lithium strontium nitride LiSrN (space group P42/mmc, No. 131) / HSE06 / calculated electronic band gap 1.17 eV